First-principles data

With r2SCAN, we obtain for orthorhombic La2MgO4 (Cmce, orthorhombic) a high-frequency dielectric constant of 4.46, a wavenumber of the lowest optical phonon at the Γ point of 62 1/cm, a highest optical phonon frequency for q → 0 including the nonanalytic term of 704 1/cm, a lowest polar phonon frequency of 100 1/cm and a static birefringence of 2.29.
Calculations on orthorhombic CsHgScTe3 (Cmcm, orthorhombic) with r2SCAN yield a high-frequency dielectric constant of 7.71, a wavenumber of the lowest optical phonon at the Γ point of 27 1/cm, a highest optical phonon frequency for q → 0 including the nonanalytic term of 222 1/cm and a mean infrared-active phonon frequency of 67 1/cm.
With r2SCAN, we obtain for triclinic ScP3O8F2 (P1, triclinic) a high-frequency dielectric constant of 2.38, a wavenumber of the lowest optical phonon at the Γ point of 64 1/cm and a highest optical phonon frequency for q → 0 including the nonanalytic term of 1359 1/cm.
Calculations on PbBi2S4 (Pnma) with r2SCAN yield a high-frequency dielectric constant of 12.23, a wavenumber of the lowest optical phonon at the Γ point of 20 1/cm, a highest optical phonon frequency for q → 0 including the nonanalytic term of 301 1/cm and a mean infrared-active phonon frequency of 44 1/cm.
With r2SCAN, we obtain for rhombohedral LiSc(SO4)2 (R3, rhombohedral) a high-frequency dielectric constant of 2.50.
Calculations on Cs3Sc3Hf2S10 (Cm) with r2SCAN yield a high-frequency dielectric constant of 5.10.
With r2SCAN, we obtain for AgZn2InTe4 (I-42m) a high-frequency dielectric constant of 8.71.
With r2SCAN, we obtain for Li2CaSiO4 (I-42m) a high-frequency dielectric constant of 2.90, a wavenumber of the lowest optical phonon at the Γ point of 193 1/cm, a highest optical phonon frequency for q → 0 including the nonanalytic term of 1002 1/cm and a mean infrared-active phonon frequency of 252 1/cm.